DFT results

r²SCAN predicts that an O atom (bonded to 2 Ga and 1 Zn; 3.04 Å from the defect) at an O vacancy (charge 0; the missing O was bonded to 1 In, 1 Ga and 1 Zn; nearest metals Ga at 1.5 Å, In at 1.9 Å, Zn at 2.2 Å, Ga at 3.3 Å and Ga at 3.4 Å) in amorphous InGaZnO4 of low density (4.75 g/cm³) (remark: not checked against measurements; a learned potential made the glass; with the core hole its sign may differ) has an O 1s binding energy shift without final-state effects, relative to the O average in the defect-free film of -0.58 eV and an O 1s binding energy shift in the initial-state approximation, relative to the same atom without the defect of -0.08 eV.